DFT results

Ba2SiGeTe6 (P1) | MS0 | volume 39 Å³/atom